Computed values

| crystal | space group | functional | result |
|---|---|---|---|
| BaMgSn5 | Cc, monoclinic | GGA-PBE | enthalpy of formation -0.25 eV/atom |
| Mn4O5 | P21/m, monoclinic | HSE06 hybrid DFT | HSE06 band gap 0.19 eV |
| SrHg2F6 | P-6, hexagonal | HSE06 hybrid DFT | calculated smallest valence-to-conduction band separation at the same k-point 4.06 eV |
| Li2AlGe | Fm-3m, cubic | r2SCAN meta-GGA | volumetric mass density 3.12 g/cm3; cohesive energy Ec 2.82 eV/atom; DOS at the Fermi level 0.19 per eV per atom |